DFT results

Within PBEsol, AsTe [Fm-3m] (-1% strain applied along the [001] axis) is found to have a mean atomic volume of 25 Å³/atom.
intermetallic LiNbCoAl [F-43m] was studied in PET-OMat-S (machine-learned potential), where its mean atomic volume equals 13 Å³/atom.
Within r2SCAN, Na2BaGeSSe3 [Cm] (-1% (001) biaxial strain) is found to have a mean atomic volume of 27 Å³/atom.
Within SevenNet-l3i5 (machine-learned potential), CsSnTe2 (cesium tin telluride) [I4/mcm] is found to have a mean atomic volume of 42 Å³/atom.
Within LDA, NaIn2Cl3 [Immm] is found to have a mean atomic volume of 26 Å³/atom.
Within rev-vdW-DF2, TaPt2Se4Te2 [Cm] is found to have a mean atomic volume of 23 Å³/atom.
Within r2SCAN, WAs2 (tungsten arsenide) [C2/m] is found to have a mean atomic volume of 17 Å³/atom.
K3Mg2F7 [I4/mmm] was studied in PBEsol, where its mean atomic volume equals 14 Å³/atom.